rev-vdW-DF2 predicts that the band of the Si-P stretch of PH2 bonded to Si (mixed with the motion of the slab's own bonds; one mode per cell) at the reacting site after the step PH3(g) → PH2* + H* (at two bonded surface atoms (bare Si and bare Si)) on otherwise H-passivated (110) surface of Si (cell covering 1.3 square nanometres) (remark: the product may have lower forms) has an average length of the stretching bonds of 2.293 Å.
DFT-PBEsol predicts that the band of the Si-O stretch of O bonded to Ga and Si (one mode per cell) at the reacting site after the step O-H* + GaMe3 → O-GaMe2* + CH4 on SiO2(101) (α-cristobalite, 4.9 single silanols/nm²) (cell covering 1.6 square nanometres) (remark: the product may have lower forms) has an average length of the stretching bonds of 1.611 Å.